First-principles data

Crystal; Space group; System; Theory; Remark; E_surf [J/m^2]
Cu5Zn2 intermetallic; R-3m; (11-20) surface, 3.9 Å film; r²SCAN; doubtful: it includes the strain energy of another functional's geometry; 1.60